First-principles data

nickel hydride (Fm-3m, No. 225), (0 0 1) face, 5.5 Å thin film | PBEsol (remark: doubtful) | DOS within ~0.2 eV of E_F 0.590 states/eV per atom
Zr2CN (R-3m, No. 166) | r2SCAN | DOS within ~0.2 eV of E_F 0.236 states/eV per atom | mean Fermi velocity ⟨v_F⟩ 8.654 10⁵ m/s
Ni4GeSi, film with its surfaces parallel to the (010) planes, around 10 Å in thickness, indices relative to the ordered structure's axes | LDA | DOS within ~0.2 eV of E_F 0.624 states/eV per atom
ScNbPS2 (R3m, No. 160), 2D sheet, number of layers: 2 | PBE+D3(BJ) | DOS within ~0.2 eV of E_F 0.435 states/eV per atom
TaMo2 (Fmmm, No. 69), (1 0 0) face, 9.5 Å thin film | PBEsol | DOS within ~0.2 eV of E_F 1.033 states/eV per atom
PdCoOSe (R3m) | LDA | DOS within ~0.2 eV of E_F 0.750 states/eV per atom | mean Fermi velocity ⟨v_F⟩ 1.846 10⁵ m/s
IrSn2 (Fm-3m) | PBEsol | DOS within ~0.2 eV of E_F 0.445 states/eV per atom | mean Fermi velocity ⟨v_F⟩ 7.433 10⁵ m/s
B33 ZrNi (Cmcm, No. 63), (0 0 1) face, 8.1 Å thin film | SCAN | DOS within ~0.2 eV of E_F 0.822 states/eV per atom
MnP-type platinum silicide, (0 1 0) face, 7.3 Å thin film | PBE | DOS within ~0.2 eV of E_F 0.382 states/eV per atom
Ti2CN (R-3m, No. 166) | PBE | DOS within ~0.2 eV of E_F 0.318 states/eV per atom
Si2CGe (Pmn21, No. 31), (1 1 0) face, 9.2 Å thin film | r2SCAN | DOS within ~0.2 eV of E_F 0.179 states/eV per atom
rutile vanadium dioxide (P42/mnm, No. 136) | revPBE | DOS within ~0.2 eV of E_F 0.470 states/eV per atom | electron spin polarization in an energy window around E_F 96.22 % | maximum site-projected spin moment 1.029 μB
IrNiGaBi (Pmn21), (100) surface, 7.8 Å film | PBEsol | DOS within ~0.2 eV of E_F 0.576 states/eV per atom
Fe2Co5 (C2/m, No. 12), (1 0 0) face, 3.9 Å thin film | PBE | DOS within ~0.2 eV of E_F 1.484 states/eV per atom | electron spin polarization in an energy window around E_F -74.20 % | maximum site-projected spin moment 2.831 μB
Ba2SrSi6 (P-3m1, No. 164), (11-20) face, 8.0 Å thin film | PBEsol (remark: doubtful) | DOS within ~0.2 eV of E_F 0.331 states/eV per atom
TiTaSiGe (Cm, No. 8), (0 1 0) face, 3.6 Å thin film | optB86b-vdW | DOS within ~0.2 eV of E_F 1.057 states/eV per atom